* gas-phase dissociative ionization e⁻ + Ni(dmamp) → Ni + dmamp⁺ (rearranged) + 2 e⁻, dmamp: 1-dimethylamino-2-methyl-2-propoxo: ωB97M-V//ωB97X-D3(BJ) (remark: not checked against measurements; the double hybrid and the other functionals disagree) thermodynamic threshold (T = 0 K) 8.39 eV
* one extra H2O molecule (intact or dissociated into two OH groups) in amorphous In-Ga-Zn-O (In:Ga:Zn = 1:1:2), at a site beside a void where it rests at charge 0 as two hydroxyls, with O bonded to Zn at 1.92 Å, Zn at 2.08 Å, In at 2.35 Å, and O bonded to Ga at 1.83 Å, Zn at 1.97 Å: DD-PBE0 (remark: a learned potential made the glass; not checked against measurements, and a related check on crystals missed; one site in one model) energy difference ΔE (two hydroxyls minus intact molecule) -0.94 eV
* (CH₃)₃CNH₂* on Mo(110): r2SCAN+rVV10//rev-vdW-DF2 (remark: the same calculation in rev-vdW-DF2 missed its lab check) adsorbate binding energy (negative = attractive) -1.49 eV, formation energy (gas-phase references: CH₄, NH₃, H₂) 1.44 eV
* isolated Mg⁰–Rh⁰ atom pair, lowest electronic state found, the interaction energy over the bare nuclei's repulsion: scalar-relativistic r2SCAN (remark: not checked against measurements) screening function φ(1.1 Å) 0.00800, screening function φ(1.2 Å) 0.00548, screening function φ(1.3 Å) 0.00372, screening function φ(1.4 Å) 0.00252, screening function φ(1.5 Å) 0.00170, screening function φ(1.6 Å) 0.00107
* gaseous RuH3⁺, triplet, rearranged, cation of: ruthenium trihydride: ωB97X-D3(BJ) shortest Ru–H interatomic distance 1.549 Å
* adsorbate-free Ru(0001), C atom (bonded to 2 H and 2 C; 3.4 Å above the adsorbate-free surface's top heavy atom) of intact adsorbed HexSH, coverage 0.99 per nm²: r2SCAN ΔSCF on r2SCAN+rVV10 geometries (remark: its lab check passed, but had no case like this; at best metastable, as a reacted form is lower) Fermi-referenced C 1s XPS binding energy calibrated to a single measured peak 284.78 eV
* a-SiO₂ with a surface OH coverage of 4.1 per nm², reaction O-H* + Mo(NtBu)2(NMe2)2 → O-Mo(NtBu)(NHtBu)(NMe2)2* (Mo(NtBu)2(NMe2)2 = bis(tert-butylimido)bis(dimethylamido)molybdenum), 1.45 nm² cell: optB88-vdW//r2SCAN+rVV10 (remark: r2SCAN+rVV10 missed its lab check on barriers; a lower path may exist; one patch of a glass that a learned potential made; the adsorbed and transition states count from slightly different forms of the surface; the reference surface relaxed to a lower form; the slab has a lower form) barrier height measured from the adsorbed state 0.01 eV
* cubic indium sesquioxide, S_O, charge +3, spin 1/2, about C1 symmetry, nucleus: In with 5 O at 2.07 to 2.20 Å and 1 S at 2.61 Å, 2.61 Å from the atom with the most spin: HSE06 (remark: this charge is never the stable one; the isotropic part lacks core polarization) isotropic part of the ¹¹⁵In hyperfine interaction -73.1 MHz, anisotropic ¹¹⁵In hyperfine interaction constant b (A∥ = a + 2b) -1.53 MHz